Computed values

[RPBE] surface W vacancy on C11b WSi2(001) with Si termination, ideal cut, lowest-energy termination (remark: not checked against measurements; this ideal face wouldn't be stable in equilibrium; may not be converged with the cell's size): E_f^eff at 300 °C (relative to stoichiometric bulk) = -0.23 eV